Simulation summary

Within r²SCAN+rVV10, the reaction Hf(NMe2)4 → C8H23HfN4* + H* (by C-H scission; Hf(NMe2)4 = tetrakis(dimethylamido)hafnium) at a full inhibitor layer of diethyl disulfide (bound by Et2S2 → 2 C2H5S*; 2.7 per nm²) on clean W(110) surface (1.48 nm² cell) (remark: the inhibitors move aside, over an unknown barrier) is found to have a Bader charge of the reacting W atom at the transition state of 0.21 e, a Bader charge of the reacting C atom at the transition state of 0.44 e and a Bader charge of the reacting H atom at the transition state of -0.33 e.